Computed values

[hybrid DFT (HSE06)] alpha-quartz GeO2, Sc atom occupying a Ge lattice site (Sc_Ge): distance between Sc and its nearest neighbor O in the +3 charge state = 1.85 Å, Δr(Sc) from the lattice site, q = +3 = 1.55 Å, distance between Sc and its nearest neighbor O in the +1 charge state = 1.86 Å, Δr(Sc) from the lattice site, q = +1 = 1.40 Å, distance between Sc and its nearest neighbor O in the -1 charge state = 1.94 Å, Δr(Sc) from the lattice site, q = -1 = 0.16 Å